DFT results

tungsten aluminum oxide (WAlO4) in Cmmm, -3% uniaxial strain along [001]
functional: HSE06 hybrid DFT
density of states within about 0.2 eV of the Fermi level: 0.058 states/eV per atom
energy relative to the unstrained cell: 11.99 meV/atom
uniaxial stress, positive in tension: -13.35 GPa

La3N2S in P-3m1
functional: HSE12s
volume: 21 Å³ per atom

lithium cadmium titanium oxide (Li2CdTiO4) in I-4
functional: r2SCAN meta-GGA
mean electron mass: 0.66 electron masses

Sc2ZnAl3 intermetallic in P6_3/mmc
functional: HSE06 hybrid DFT
remark: without LO-TO splitting
top optical phonon: 436 cm⁻¹

cadmium zinc oxide (CdZn4O5) in R3m, +2% biaxial strain in the (0001) plane
functional: HSE06 hybrid DFT
strain normal to the (0001) plane: -1.630 %

barium calcium gold antimonide (BaCaAuSb) in F-43m
functional: DFT (PBEsol)
bulk modulus: 43 GPa

Mg2OS in Pmmn, at 4 GPa
functional: DFT (PBEsol)
remark: without LO-TO splitting
top optical phonon: 634 cm⁻¹

Fe2BiSbO8 in Immm, +2.4% uniaxial strain along [100]
functional: HSE06 hybrid DFT
net moment: 0.0 μB per atom

cadmium metastannate in Cmcm, on the lattice of SrSnO3
functional: HSE06 hybrid DFT
theoretical band gap: 1.7 eV
observed: unstrained CdSnO3 (perovskite): band gap = 3.0 eV

lithium potassium bismuth bromide (LiK2BiBr6) in R3
functional: WC
theoretical smallest direct gap: 3.220 eV

platinum aluminum silicide (PtAlSi) in F-43m, on the lattice of PtGaSi
functional: SG4
density of states within about 0.2 eV of the Fermi level: 0.335 states/eV per atom
mean Fermi velocity: 9.182 10⁵ m/s

Ru4NiPdAl4 intermetallic in Amm2, -1.5% uniaxial strain along [001]
functional: DFT (PBEsol)
lattice constant a: 4.190 Å
lattice constant b: 4.191 Å
lattice constant c: 14.94 Å
density: 8.575 g/cm³
mean distance to the nearest neighbour: 2.542 Å
shortest distance from Al to its first shell of neighbours: 2.519 Å